Calculated properties

- hexagonal BaNbO3 in P6_3/mmc: r²SCAN minimum plasma frequency over polarization directions 1.48 eV, ω_p,mid/ω_p,max (principal values) 1, solar absorptance of a flat surface 68 %, T_vis (daylight, 10 nm thick film) 90 %, plasmonic FOM (−Re ε/Im ε) at 633 nm 0.00, reflectivity at 633 nm 20 %
- tetragonal O12Sr4Ta3Ti in P4/mmm: r²SCAN minimum plasma frequency over polarization directions 4.04 eV, ω_p,mid/ω_p,max (principal values) 1, solar absorptance of a flat surface 42 %, T_vis (daylight, 10 nm thick film) 95 %, plasmonic FOM (−Re ε/Im ε) at 633 nm 2.21, reflectivity at 633 nm 66 %
- Ag2Br in Cmcm: r²SCAN minimum plasma frequency over polarization directions 0.89 eV, ω_p,mid/ω_p,max (principal values) 0.24, solar absorptance of a flat surface 67 %, T_vis (daylight, 10 nm thick film) 60 %, plasmonic FOM (−Re ε/Im ε) at 633 nm 0.00, reflectivity at 633 nm 27 %
- orthorhombic Pt2S5 in Pmmm: r2SCAN+rVV10 minimum plasma frequency over polarization directions 2.04 eV, ω_p,mid/ω_p,max (principal values) 0.54, solar absorptance of a flat surface 55 %, T_vis (daylight, 10 nm thick film) 41 %, plasmonic FOM (−Re ε/Im ε) at 633 nm 0.00, reflectivity at 633 nm 33 %
- orthorhombic PS2Sc3 in Immm: r²SCAN minimum plasma frequency over polarization directions 4.37 eV, ω_p,mid/ω_p,max (principal values) 0.91, solar absorptance of a flat surface 46 %, T_vis (daylight, 10 nm thick film) 76 %, plasmonic FOM (−Re ε/Im ε) at 633 nm 0.00, reflectivity at 633 nm 20 %
- tetragonal CaCuKNaO2 in I-4m2: r²SCAN minimum plasma frequency over polarization directions 2.39 eV, ω_p,mid/ω_p,max (principal values) 1, solar absorptance of a flat surface 68 %, T_vis (daylight, 10 nm thick film) 86 %, plasmonic FOM (−Re ε/Im ε) at 633 nm 1.43, reflectivity at 633 nm 60 %
- trigonal Al4Ga2Pt3 in P-3m1: r²SCAN minimum plasma frequency over polarization directions 7.61 eV, ω_p,mid/ω_p,max (principal values) 1, solar absorptance of a flat surface 19 %, T_vis (daylight, 10 nm thick film) 53 %, plasmonic FOM (−Re ε/Im ε) at 532 nm 2.93, reflectivity at 532 nm 82 %
- triclinic GeH2K2 in P-1, wavelength: 555, thickness: 200: r²SCAN minimum plasma frequency over polarization directions 1.20 eV, ω_p,mid/ω_p,max (principal values) 0.76, spectral width of the transparent region above the lowest plasmon frequency 0.92 eV, reflectivity at 555 nm 8 %, plasmonic FOM (−Re ε/Im ε) at 555 nm 0.00, L* colour parameter 35
- trigonal I2LaSe4Sr2Y2 in P3m1: r2SCAN+rVV10 minimum plasma frequency over polarization directions 0.17 eV, ω_p,mid/ω_p,max (principal values) 1, solar absorptance of a flat surface 56 %, T_vis (daylight, 200 nm thick film) 9 %, plasmonic FOM (−Re ε/Im ε) at 555 nm 0.00, reflectivity at 555 nm 7 %
- rhombohedral La3N7Th4 in R3: r²SCAN minimum plasma frequency over polarization directions 4.47 eV, ω_p,mid/ω_p,max (principal values) 1, solar absorptance of a flat surface 45 %, T_vis (daylight, 10 nm thick film) 88 %, plasmonic FOM (−Re ε/Im ε) at 633 nm 0.15, reflectivity at 633 nm 22 %
- orthorhombic HfLiN2O2Sc2 in Pmmm: r²SCAN minimum plasma frequency over polarization directions 4.45 eV, ω_p,mid/ω_p,max (principal values) 0.97, solar absorptance of a flat surface 46 %, T_vis (daylight, 10 nm thick film) 92 %, plasmonic FOM (−Re ε/Im ε) at 633 nm 0.41, reflectivity at 633 nm 32 %
- rhombohedral CaHf2LuN4 in R-3m, wavelength: 1240, thickness: 10: r²SCAN minimum plasma frequency over polarization directions 3.65 eV, ω_p,mid/ω_p,max (principal values) 1, spectral width of the transparent region above the lowest plasmon frequency 1.00 eV, reflectivity at 1240 nm 91 %, plasmonic FOM (−Re ε/Im ε) at 1240 nm 4.02, L* colour parameter 34